formula	symmetry	system	functional	remark	electronic DOS in a window of about ±0.4 eV centered on the Fermi energy [states/eV per atom]
Ba2Cu2BiAs	P-6m2, hexagonal	m/n superlattice, m = 1, n = 1	HSE06 hybrid DFT	-	0.127
HfWSi	Pnma, orthorhombic	-	SG4	-	0.400
Cr8InGa	P4/m	1 + 1 superlattice	r²SCAN+rVV10	not the ground state; doubtful	0.683
ordered ZrMo0.5W0.5Se4	Pm, monoclinic	m/n superlattice, m = 1, n = 1	r²SCAN+D3(BJ)	-	0.496